Simulation summary

1. TiAuZnAl (space group Pmmm): DFT (r2SCAN) Ti 3d PDOS at EF (states/eV/Ti atom) 1.28, Au 5d PDOS at EF (states/eV/Au atom) 0.11, Zn 3d PDOS at EF (states/eV/Zn atom) 0.013, Al 3p PDOS at EF (states/eV/Al atom) 0.19
2. Am(SO4)2·4H2O (space group Fddd): r²SCAN+rVV10 nearest-neighbour bond length d(H–O) 0.98 angstrom, nearest-neighbour bond length d(S–O) 1.47 angstrom, nearest-neighbour bond length d(Am–O) 2.30 angstrom
3. BaRhSb2 (space group Cmcm): r²SCAN+rVV10 number of 5p electrons per antimony atom in filled states 3.7, occupied Sb 5p band center relative to the Fermi level -3.01 eV
4. Sr2Cu2In (space group Immm): DFT (r2SCAN) mean atoms-in-molecules (AIM) charge on Sr 1.27 e, mean atoms-in-molecules (AIM) charge on Cu -0.78 e, mean atoms-in-molecules (AIM) charge on In -1.00 e
5. BaTiRhP2 (space group I-4m2): DFT (r2SCAN) ε1 at 633 nm 7.4, imaginary part of the relative permittivity at 633 nm 6.9
6. Mg3Al (space group Imm2): DFT (r2SCAN) average volume per atom 20.7 Å3/atom
7. ScPoBr (space group Pmmn): r²SCAN+rVV10 average volume per atom 31.7 Å3/atom
8. Pd9InGa2 (space group P4/mmm): DFT (r2SCAN) interband part of Im ε(ω) at a photon energy of 0.5 eV 41, interband part of Im ε(ω) at a photon energy of 0.75 eV 27, interband part of Im ε(ω) at a photon energy of 1 eV 24, interband part of Im ε(ω) at a photon energy of 1.25 eV 25, interband part of Im ε(ω) at a photon energy of 1.5 eV 27, interband part of Im ε(ω) at a photon energy of 2 eV 34